First-principles data

baddeleyite-type HfO$_{2}$, hydrogen–nitrogen defect pair ($\mathrm{H_{i}}$–$\mathrm{N_{O}}$), oxygen site having 3 hafnium neighbours, mean distance 2.08 Å, excess of spin-up over spin-down worth 1 μB at charge +1 and 0 μB at charge 0 by r²SCAN (remark: one charge is never the lowest (negative U); the host also self-traps holes; from an extrapolated curve; such barriers missed their lab check, and real ones can be far lower) -> classical h⁺ capture barrier (CCD curve crossing, q$_{initial}$ = 0) 0.05 eV, Marcus barrier for hole capture in charge state 0 0.07 eV
InGaZnO$_{4}$ in P2/m, sulfur incorporated on the oxygen sublattice, ordered-cation cell, O site, neighbours 2 Ga + 2 Zn, d$_{avg}$ = 2.03 Å, M = 0 μB (q = +2), M = 1 μB (q = +1), metastable at q = +2 by DD-r2SCAN (remark: one charge is never the lowest (negative U); a lower electronic state was found; one vibration describes it poorly; from an extrapolated curve; such barriers missed their lab check, and real ones can be far lower) -> classical electron trapping barrier from configuration-coordinate potential energy curves, defect charge +2 before capture 0.08 eV, electron capture barrier from Marcus theory (initial charge state +2) 0.00 eV, Marcus barrier for hole capture in charge state +1 0.15 eV
diamond cubic Si in Fd$\bar{3}$m, hydrogen–silver defect pair ($\mathrm{H_{i}}$–$\mathrm{Ag_{Si}}$), μ$_{tot}$(q = 0) = 2 μB, μ$_{tot}$(q = -1) = 1 μB by r²SCAN (remark: the spin is unsure; from an extrapolated curve; such barriers missed their lab check, and real ones can be far lower) -> classical electron trapping barrier from configuration-coordinate potential energy curves, defect charge 0 before capture 0.13 eV, classical h⁺ capture barrier (CCD curve crossing, q$_{initial}$ = -1) 0.39 eV
wurtzite GaN in P6$_{3}$mc, vacancy–tin defect pair ($\mathrm{V_{Ga}}$–$\mathrm{Sn_{Ga}}$), μ$_{tot}$(q = -1) = 1 μB, μ$_{tot}$(q = -2) = 0 μB by HISS (remark: such barriers missed their lab check, and real ones can be far lower) -> classical electron trapping barrier from configuration-coordinate potential energy curves, defect charge -1 before capture 0.30 eV, electron capture barrier from Marcus theory (initial charge state -1) 0.33 eV, Marcus barrier for hole capture in charge state -2 0.92 eV
β-Si$_{3}$N$_{4}$, arsenic incorporated on the nitrogen sublattice, nitrogen site having 3 silicon neighbours, mean distance 1.74 Å, excess of spin-up over spin-down worth 1 μB at charge -3 and 0 μB at charge -4 by HSE (remark: it has rearranged away from the named sites; one charge is never the lowest (negative U); an unsure charge correction; such barriers missed their lab check, and real ones can be far lower) -> classical electron trapping barrier from configuration-coordinate potential energy curves, defect charge -3 before capture 0.01 eV, electron capture barrier from Marcus theory (initial charge state -3) 0.01 eV
c-In$_{2}$O$_{3}$, sulfur incorporated on the oxygen sublattice, μ$_{tot}$(q = +6) = 0 μB, μ$_{tot}$(q = +5) = 1 μB by HISS (remark: it has rearranged away from the named sites; the same atoms are lower as another defect; one charge is never the lowest (negative U); an unsure charge correction; one vibration describes it poorly; the host also self-traps holes; such barriers missed their lab check, and real ones can be far lower) -> classical h⁺ capture barrier (CCD curve crossing, q$_{initial}$ = +5) 0.51 eV
α-quartz SiO$_{2}$ in P3$_{2}$21, silicon–oxygen divacancy ($\mathrm{V_{Si}}$–$\mathrm{V_{O}}$), μ$_{tot}$(q = -1) = 1 μB, μ$_{tot}$(q = -2) = 0 μB by HSE (remark: it has rearranged away from the named sites; the carrier changes its orbital on the way; from an extrapolated curve; such barriers missed their lab check, and real ones can be far lower) -> classical h⁺ capture barrier (CCD curve crossing, q$_{initial}$ = -2) 1.29 eV
monoclinic Ga$_{2}$O$_{3}$, manganese incorporated on the gallium sublattice, gallium site having 6 oxygen neighbours, mean distance 2.00 Å, excess of spin-up over spin-down worth 4 μB at charge 0 and 5 μB at charge -1 by HSE (remark: such barriers missed their lab check, and real ones can be far lower) -> classical electron trapping barrier from configuration-coordinate potential energy curves, defect charge 0 before capture 0.07 eV, electron capture barrier from Marcus theory (initial charge state 0) 0.06 eV